Calculations on a (11-20) film of RbRuF6 (about 8 Å thick, with Br for the outermost F) with HSE06 yield a largest local spin magnetic moment μ_spin of 1.805 μ_B.

With PBEsol, we obtain for a (100)-oriented surface of GaAgBaGe2 (space group I-4m2, No. 119) (4.6 Å thick film) a work function φ of 3.38 eV.

With r2SCAN, we obtain for AgAsO3 (space group C2/m, No. 12) (remark: doubtful: it includes the strain energy of another functional's geometry) a formation energy per atom of -1.02 eV atom⁻¹.

Calculations on a Pb-for-Li substitution (PbLi) in Li2H6PtO6 (space group P-3, No. 147) (substituted fraction x = 1/6) with rev-vdW-DF2 (remark: doubtful: the moment doesn't fit the electron count, so bands are partly filled on this k-mesh) yield a total spin magnetic moment of the cell of 0.552 μ_B and a largest local spin magnetic moment μ_spin of 0.094 μ_B.